formula  space group  method  mean electron mass [electron masses]
potassium gold sulfide KAuS  Cmcm, orthorhombic  LDA (VWN)  0.44